DFT results

Formula, Space group, Theory, Theoretical band gap [eV]
tetragonal Bi2AlGa, "I-42d, no. 122", HSEsol, 0.00
KAuC2, P4/mmm, r2SCAN, 2.03